Computed values

a Si dangling bond (backed by three Si) near the interface of HfSiO4 on Si(001), 0.7 Å into the Si from interface 1, the upper (001) face of Si against HfSiO4 by r2SCAN (remark: one site in one model; shallow levels aren't counted) → equilibrium charge state at E_F = E_VBM of Si 0.00 e, charge state of lowest formation energy at the Si conduction band minimum -1 e
nitrogen vacancy near the Si3N4/Si(001) interface, interface 1, depth 3.7 Å into a-Si3N4, 3 silicon neighbors by HSE06 (remark: one site in one model; shallow levels aren't counted) → equilibrium charge state at E_F = E_VBM of Si 1 e, charge state of lowest formation energy at the Si conduction band minimum -1 e
Si-O• defect near the SiO2/Si(111) interface in interface model 2, d_int = 0.7 Å (in a-SiO2, from interface #2) by r2SCAN (remark: one site in one model; shallow levels aren't counted) → equilibrium charge state at E_F = E_VBM of Si 0.00 e, charge state of lowest formation energy at the Si conduction band minimum -1 e
nitrogen vacancy near the Si4O5N2/Si(001) interface, interface 1, depth 3.4 Å into a-Si4O5N2, 3 silicon neighbors by TASK (remark: one site in one model; shallow levels aren't counted; the defect moves or rebonds away from this site; includes a wider rearrangement of the stack) → equilibrium charge state at E_F = E_VBM of Si 1 e, charge state of lowest formation energy at the Si conduction band minimum 0.00 e
vacant O site near the interface of the Hf0.5Zr0.5O2/SiO2 stack on the (001) face of Si, 4.7 Å into the amorphous Hf0.5Zr0.5O2 from interface 3, the second interface of SiO2 with Hf0.5Zr0.5O2, at a site bonded to 2 Hf + 1 Zr by HISS (remark: one site in one model; shallow levels aren't counted; includes a wider rearrangement of the stack; a lower structure may be missing) → equilibrium charge state at E_F = E_VBM of Si 2 e, charge state of lowest formation energy at the Si conduction band minimum 0.00 e
Si_2O≡Si dangling bond near the Si(001)/HfO2 interface, in the silicon layer, 0.6 Å away from interface 2 with HfO2, bottom (001) face by HSE06 (remark: one site in one model; shallow levels aren't counted) → equilibrium charge state at E_F = E_VBM of Si 1 e, charge state of lowest formation energy at the Si conduction band minimum -1 e